Compound  System  Method  Remark  NQCC C_Q for ¹⁷O [MHz]
InGaZnO₄ in a low-density amorphous state at 5.24 g/cm³  O atom (bonded to 2 Ga and 1 Zn; 3.10 Å from the defect) at interstitial H (charge -1; as a hydroxyl; nearest metals Zn at 2.4 Å, Zn at 2.4 Å, Ga at 2.6 Å, In at 2.9 Å and In at 3.5 Å)  HSE06 on r2SCAN geometries  such values missed their lab check; a learned potential made the glass; it may ionize in a larger cell; metals trap two of the electrons, and in HSE06 such forms are almost never as stable as charge +1  5.92